crystal  case  theory  remark  intrinsic coercive field from the path's steepest slope (forward) [MV/cm]  intrinsic coercive field from the path's steepest slope (backward) [MV/cm]
polar orthorhombic (Pca21) HfO2 with Y on 3.12% of the cation sites and P on 3.12% of the cation sites  stress-free, one quasi-random Hf30YPO64 cell, uniform polarization reversal with the polar and spacer layers swapping roles  r2SCAN  the same calculation in r2SCAN+rVV10 missed its lab check; another path to the same state is lower; real films switch at far lower fields  14.2  16.3
polar orthorhombic (Pca21) HfO2 with Gd on 6.25% of the cation sites and compensating vacancies on 1.56% of the O sites  (111) film at -1% biaxial strain, one quasi-random Hf30Gd2O63 cell, uniform polarization reversal with oxygen crossing the cation planes, through Pbcm  PBEsol  the same calculation in r2SCAN+rVV10 missed its lab check; real films switch at far lower fields  18.0  17.8